When the O(N)-Si(B) associate in h-BN (at the measured lattice, charge -2, C1 symmetry) is calculated with HSE06, the bond length O-B (the shortest at the defect) is 1.345 Å.